Computed values

hydroxylated (101) face of α-cristobalite SiO$_2$ with 4.9 OH nm⁻² present as single silanols, band of the Si-O stretch of O bonded to Hf and Si (mixed with the Hf-O stretch of O bonded to Hf and Si; one mode per cell) at the reacting site before the step O-HfCl3* + glycol → O-HfCl2(OCH2CH2OH)* + HCl (earlier: HfCl4 binds at O-H and loses Cl as HCl), cell covering 1.6 square nanometres; rev-vdW-DF2 (remark: not checked against measurements); IR band intensity per simulation cell (electric field along the surface normal): 400 km/mol
clean Si(001)-(2×1) surface, band of the C-H stretch of CH bonded to three Si (one mode per cell) at the reacting site after the step PH3(g) → PH2* + H* (at the two atoms of one dimer (bare Si and bare C)), cell covering 2.4 square nanometres; r²SCAN+rVV10 (remark: not checked against measurements; the product may have lower forms); IR band intensity per simulation cell (electric field along the surface normal): 0.1 km/mol